At the r²SCAN on r²SCAN+rVV10 geometries level, an O atom (bonded to C; one of 2 alike) of intact adsorbed Mo(CO)6 on clean AlN(10-10) (coverage 1.08 × 10¹⁴ cm⁻²) (remark: a bond of the surface opens) shows a Bader effective charge of oxygen in the ground state of -1.14 e, a final-state partial charge on O from Bader analysis, including the charge of the core hole of -0.68 e, an adsorbate's uptake of Bader electrons in response to core ionisation (overstates the charge transfer) of 0.27 and a full span of initial-state O 1s XPS shifts within the set of like atoms (highest − lowest) of 0.10 eV. At the DFT (r2SCAN) level, an interstitial iridium atom (Ir(i)) in alpha-Al2O3 (space group R-3c, #167) (net charge +1 e) shows an average Bader charge of 2 O atoms 3.6 Å from the defect center of -1.67 e and an O Bader charge (one atom, 3.8 Å from the defect center) of -1.67 e. According to r²SCAN on r²SCAN+rVV10 geometries, a surface O atom (bonded to 2 Hf, and to Ge of the adsorbate; 0.1 Å above the adsorbate-free surface's top heavy atom) beside reacted GeCl4 (split into Cl3Ge (on Hf and O) and Cl (on Hf)) on bare monoclinic HfO2(-111) (coverage 0.76 per nm²) (remark: other products may be lower) has a Bader effective charge of oxygen in the ground state of -1.27 e and a final-state partial charge on O from Bader analysis, including the charge of the core hole of -0.78 e. According to DFT (r2SCAN), the nitrogen–germanium complex (NO–GeLa) in A-type La2O3 (charge +2, on the O site with 4 La at 2.37 to 2.45 Å, atom: O with 1 N at 1.52 Å and 5 La at 2.65 to 2.90 Å, 1.5 Å from the defect) has a ground-state partial charge on oxygen from Bader analysis of -0.95 e and a Δq_Bader(O) relative to the pristine bulk of 0.49 e. According to DFT (r2SCAN), a cobalt substitutional on gallium (CoGa) in β-Ga2O3 (net charge 0, at the Ga lattice position having 6 O atoms 1.94 to 2.07 Å away) (remark: the ground state's spin is unsure) has an average Bader charge of 4 O atoms 1.9 Å from the defect center of -1.20 e, an average Bader charge of 2 O atoms 2.0 Å from the defect center of -1.22 e, an average Bader charge of 4 Ga atoms 3.0 Å from the defect center of 1.99 e, an average Bader charge of 5 Ga atoms 3.3 Å from the defect center of 1.90 e, an average Bader charge of 2 Ga atoms 3.4 Å from the defect center of 1.91 e and an O Bader charge (one atom, 3.5 Å from the defect center) of -1.29 e. At the DFT (r2SCAN) level, the germanium–germanium complex (GeY–GeY) in C-type Y2O3 (net charge +2, at the Y lattice position having 6 O atoms 2.25 to 2.33 Å away) shows an O Bader charge (one atom, 1.4 Å from the defect center) of -1.38 e, an O Bader charge (one atom, 1.5 Å from the defect center) of -1.36 e, an O Bader charge (one atom, 2.5 Å from the defect center) of -1.38 e, an O Bader charge (one atom, 2.6 Å from the defect center) of -1.39 e, an average Bader charge of 2 O atoms 2.7 Å from the defect center of -1.40 e and an average Bader charge of 2 Y atoms 3.1 Å from the defect center of 2.23 e. According to DFT (r2SCAN), the vacancy–nitrogen complex (VO–NO) in tetragonal SnO (net charge -1 e) has an average Bader charge of 2 O atoms 4.1 Å from the defect center of -1.31 e, an average Bader charge of 2 O atoms 4.8 Å from the defect center of -1.32 e and an average Bader charge of 2 O atoms 4.9 Å from the defect center of -1.32 e. At the r²SCAN on r²SCAN+rVV10 geometries level, an O atom (bonded to H and O, and to In of the surface) of intact adsorbed H2O2 on bare InP(110) (coverage 0.68 per nm²) (remark: at best metastable, as a reacted form is lower; less sure, as electrons probably drifted into a level that the hole pulls down) shows a final-state partial charge on O from Bader analysis, including the charge of the core hole of -0.51 e and an adsorbate's uptake of Bader electrons in response to core ionisation (overstates the charge transfer) of 0.48. At the DFT (r2SCAN) level, the tantalum–gallium complex (TaHf–GaHf) in ordered Hf0.5Zr0.5O2 (space group Pc, #7) (polar orthorhombic phase, alternating Hf/Zr (001) layers, charge state 0) shows an average Bader charge of 2 O atoms 3.3 Å from the defect center of -1.31 e, an O Bader charge (one atom, 3.4 Å from the defect center) of -1.31 e, an O Bader charge (one atom, 3.7 Å from the defect center) of -1.28 e, an O Bader charge (one atom, 3.8 Å from the defect center) of -1.31 e, an O Bader charge (one atom, 4.9 Å from the defect center) of -1.32 e and a Zr Bader charge (one atom, 4.9 Å from the defect center) of 2.68 e. At the r²SCAN on r²SCAN+rVV10 geometries level, an O atom (in C5H7NiO2; bonded to C and Ni; one of 2 alike) of the adsorbed product of the step Si-H* + Ni(acac)2 → Si-Ni(acac)* + Hacac on H/Si(100)-(2×1) (1 ML, one H per dimer atom) (coverage 0.85 × 10¹⁴ cm⁻²) (remark: the product may have lower forms) shows a Bader effective charge of oxygen in the ground state of -1.19 e, a final-state partial charge on O from Bader analysis, including the charge of the core hole of -0.74 e, an adsorbate's uptake of Bader electrons in response to core ionisation (overstates the charge transfer) of 0.39 and a full span of initial-state O 1s XPS shifts within the set of like atoms (highest − lowest) of 0.13 eV. At the r²SCAN on r²SCAN+rVV10 geometries level, an O atom (bonded to C and Si, and to Ru of the surface; one of 2 alike) of intact adsorbed (3-aminopropyl)triethoxysilane on Ru(0001), with a quarter layer of O in hcp hollows (2×2) (coverage 0.57 per nm²) shows a Bader effective charge of oxygen in the ground state of -1.37 e, a final-state partial charge on O from Bader analysis, including the charge of the core hole of -0.81 e, an adsorbate's uptake of Bader electrons in response to core ionisation (overstates the charge transfer) of 0.32 and a full span of initial-state O 1s XPS shifts within the set of like atoms (highest − lowest) of 0.23 eV. According to DFT (r2SCAN), Hf on Zr's site next to interstitial H in monoclinic ZrO2 (space group P21/c) (charge -1, atom: O with 1 Hf at 2.09 Å and 3 Zr at 2.14 to 2.32 Å, 2.1 Å from the defect) has a ground-state partial charge on oxygen from Bader analysis of -1.34 e and a Δq_Bader(O) relative to the pristine bulk of 0.02 e. According to r²SCAN on r²SCAN+rVV10 geometries, an O atom (in HO2; bonded to H and O; accepting an H bond from O, donating an H bond to N) of the adsorbed product of the step NH2* + H2O2 → OOH* + NH3 on amorphous Si2N2O terminated with 1.7 NH2, 3.4 OH and 3.4 NH per nm² (coverage 0.85 × 10¹⁴ cm⁻²) (remark: one small patch, and a learned potential made the glass; the surface is metastable, as it has a lower form; the product may have lower forms) has a Bader effective charge of oxygen in the ground state of -0.66 e. At the r²SCAN on r²SCAN+rVV10 geometries level, a surface O atom (bonded to H and Ta, and to Ti of the adsorbate; donating an H bond to O; 1.2 Å below the adsorbate-free surface's top heavy atom) beside the adsorbed product of the step O-H* + TiCl4 → O-TiCl3* + HCl on a-Ta2O5 (4.7 OH/nm²) (coverage 0.79 × 10¹⁴ cm⁻²) (remark: one small patch, and a learned potential made the glass; the surface is metastable, as it has a lower form; the product may have lower forms) shows a Bader effective charge of oxygen in the ground state of -1.29 e and a final-state partial charge on O from Bader analysis, including the charge of the core hole of -0.83 e. According to r²SCAN on r²SCAN+rVV10 geometries, an O atom (in NO; bonded to N, and to Si of the surface) of reacted NO (turned into CH3NO (with CH3 from the slab, on Si)) on amorphous SiO2 bearing 4.1 silicon-bound CH3 groups per square nanometer (coverage 0.69 × 10¹⁴ cm⁻²) (remark: one small patch, and a learned potential made the glass; other products may be lower) has a Bader effective charge of oxygen in the ground state of -0.98 e, a final-state partial charge on O from Bader analysis, including the charge of the core hole of -0.57 e, a ground-state local spin moment of O of 0.12 Bohr magnetons, a local spin moment m_s(O) with the core hole present of 0.04 Bohr magnetons and an adsorbate's uptake of Bader electrons in response to core ionisation (overstates the charge transfer) of 0.39. According to DFT (r2SCAN), a vacancy of Ge next to interstitial H in α-quartz GeO2 (space group P3121) (charge -3, atom: O with 1 H at 1.06 Å and 1 Ge at 1.72 Å, 1.1 Å from the defect) has a ground-state partial charge on oxygen from Bader analysis of -1.27 e and a Δq_Bader(O) relative to the pristine bulk of -0.01 e.